Crystal & Symmetry & Case & Method & Remark & Result \\
\hline
SrO$_2$ (strontium oxide) & Pnma & - & HSE06+BSE & - & exciton binding energy (lowest direct state) 2.827 eV \\
BaAuAl2Ge & I4mm & - & DFT (PBEsol) & - & heat of formation -0.60 eV/atom \\
Sc$_3$In$_2$Se$_6$ (scandium indium selenide) & - & slab cut parallel to the (010) plane, about 12 Å thick (on the ordered crystal's own axes), with Bi for the outermost In & DFT (PBEsol) & - & calculated band-gap energy 0.00 eV \\
intermetallic PdIn$_2$ & Fddd & (0 1 0) surface, 9.8 Å film & hybrid DFT (HSE06) & - & calculated band-gap energy 0.00 eV \\
Mo2Ga2C & P63/mmc & Zn substituting for Mo, 1 in 16 & DFT (r2SCAN) & - & average DOS within approximately ±0.4 eV of the Fermi level 0.358 states/eV per atom \\
LaPtGe$_3$ (lanthanum platinum germanide) & I4mm & - & r2SCAN+SOC & - & heat of formation -0.79 eV/atom \\
Cs$_2$BaI$_4$ (cesium barium iodide) & C2/m & - & DFT (PBEsol) & - & cell volume per atom 50.3 Å³ per atom \\
YCu$_6$O$_8$Cl & Fm$\bar{3}$m & neutral Cu vacancy (VCu), 32-atom cell & DFT (r2SCAN) & - & mean radial shift ⟨Δr⟩ of the defect's first neighbours (negative if inward) 0.227 angstrom; maximum change in position of a host atom 0.227 angstrom \\
intermetallic Y$_2$Rh$_2$Zn & C2/c & (0 1 0) surface, 5.3 Å film & DFT (PBEsol) & - & calculated band-gap energy 0.00 eV \\
FeCo$_4$Ge (iron cobalt germanide) & C2/m & - & DFT (PBEsol) & - & cell parameter a 7.834 angstrom; b-axis length 3.473 angstrom; lattice parameter c 5.034 angstrom; density ρ 9.275 g/cm³; avg. NN distance r$_{NN}$ 2.451 angstrom; conventional unit cell angle β 107.8 degrees \\
intermetallic Co$_7$Pd$_2$Ni & P3m1 & Cu-for-Co substitution (CuCo) (site 4 of 7), 3.57% Cu & optPBE-vdW & - & average DOS within approximately ±0.4 eV of the Fermi level 1.060 states/eV per atom; degree of spin polarisation around E$_F$ -66.73 %; total magnetization of the cell 50.65 μB; maximum spin magnetic moment on a single atom 1.791 μB \\
intermetallic Sc$_4$HfAl$_2$ & R$\bar{3}$m & (10$\bar{1}$1) surface, 8.2 Å film & SOGGA & doubtful: it includes the strain energy of another functional's geometry & surface energy γ 1.69 J m-2 \\